Crystal & Space group & Case & Method & Remark & Result & measured \\
\hline
K$_2$TaNbO$_6$ & Cm & Hf at the Ta position (Hf$_{\mathrm{Ta}}$), 1 in 4 & optPBE-vdW & doubtful: it includes the strain energy of another functional's geometry & ΔE$_{sub}$ 0.3 eV & - \\
Sn$_2$HgBi$_2$ & P$\bar{1}$ & (100) facet, 4.4 Å film & SCAN+rVV10 & doubtful & E$_{vac}$ − E$_F$ 4.3 eV & - \\
Mg$_2$CdHgSe$_4$ & I$\bar{4}$2m & Ga at the Hg position (Ga$_{\mathrm{Hg}}$), 1 in 4 & SevenNet-l3i5 (machine-learned potential) & - & ΔE$_{sub}$ -0.7 eV & - \\
Ca2AlBiO6 & P21/c & (010) surface, 5.6 Å film & MACE-MPA-0+D3(BJ) (machine-learned potential) & - & surface formation energy 1.2 J m-2 & - \\
Sb$_2$STe$_2$ & - & neutral S vacancy (V$_{\mathrm{S}}$) (6-fold site) in a sheet, 40-atom cell, from the pure elements & DFT-PBEsol & - & defect formation energy 1.7 eV & - \\
Y$_2$IrNi & Amm2 & - & HSE12 & - & computed energy gap 0.0 eV & - \\
Ti$_2$O$_3$ & Immm & - & DFT (r2SCAN) & - & cell length a 2.961 Å; b 3.946 Å; unit cell dimension c 8.991 Å & - \\
La3FeAl3Si2 & P31m & neutral La vacancy, 27-atom cell, from the pure elements & DFT (r2SCAN) & doubtful: the cells may be in different spin or electronic states, so their differences needn't come from the stated change & defect formation energy 2.5 eV & - \\
Sc$_2$Cu$_2$Bi & P4/mbm & (101) facet, 6.7 Å film & r2SCAN+SOC & - & computed energy gap 0.0 eV & - \\
InGa$_3$Al$_3$Sb$_7$ & Imm2 & - & M06-2X & - & computed largest gap near E$_F$ 3.229 eV; computed HOMO-LUMO gap 3.229 eV & - \\
La2BiSbTe2 & P-4m2 & neutral Bi-on-La antisite, 24-atom cell, from the pure elements & r2SCAN-L & doubtful: it includes the strain energy of another functional's geometry & defect formation energy 4.5 eV & - \\
Ba$_5$Ag$_2$Sn & Fmmm & Pb at the Ag position (Pb$_{\mathrm{Ag}}$), 1 in 8 & hybrid DFT (HSE06) & - & ΔE$_{sub}$ -1.2 eV & - \\
W$_5$Ag & Cmmm & (010) facet, 13.9 Å film & hybrid DFT (HSE06) & - & computed energy gap 0.0 eV & - \\
BaPtAuBiSb & P2$_1$/m & - & DFT (LDA) & - & density of electronic states g(E) within roughly 0.2 eV on either side of the Fermi level 0.355 states/eV per atom & - \\
BaPt$_4$Si$_4$ & - & thin film exposing the (100) face, about 13 Å thick (on the ordered crystal's own axes), with Cu for the outermost Pt & hybrid DFT (HSE06) & - & E$_{vac}$ − E$_F$ 4.0 eV & - \\
Sc$_4$Ru$_2$GaSn & R$\bar{3}$m & neutral Sn vacancy (V$_{\mathrm{Sn}}$), 32-atom cell, from the pure elements & DFT-PBEsol & - & defect formation energy 1.5 eV & - \\
InSbS$_3$ & C2/m & isolated sheet, 1 layer & HSE06+D3 & - & computed energy gap 1.9 eV & - \\
ZrOsAs & P$\bar{6}$2m & - & hybrid DFT (HSE06) & - & computed energy gap 0.0 eV & band gap 0 eV (C22 (Fe2P type), a metal, no gap) \\
CrAl$_3$ & P6$_3$/mmc & - & CHGNet 0.3.0 (machine-learned potential) & - & volume 14 Å^3/atom & - \\
Ge$_7$Si$_7$C$_2$ & Cm & neutral Ge vacancy (V$_{\mathrm{Ge}}$) (site 3 of 7), 32-atom cell, from the pure elements & SevenNet-0 (machine-learned potential) & doubtful: a label or description may not fit the structure that was computed & defect formation energy 1.1 eV & - \\
Sr2Pd4CuSn3 & P-4m2 & - & HSEsol & - & density of electronic states g(E) within roughly 0.4 eV on either side of the Fermi level 0.418 states/eV per atom & - \\
CrCuAl2 & P4/mmm & Ti substituting for Cr, 1 in 8 & DFT-PBEsol & - & ΔE$_{sub}$ -0.9 eV & - \\
Ca2CuN2 & I4/mmm & neutral Ca interstitial, 25-atom cell & v2-sregTM & doubtful: the average over energy may be far from the value at the Fermi level itself, and can even change the other way & density of electronic states g(E) within roughly 0.4 eV on either side of the Fermi level 0.568 states/eV per atom & - \\
NaLiZnO2 & C2/m & (100) surface, 5.3 Å film & HISS & - & ionization potential 5.4 eV & - \\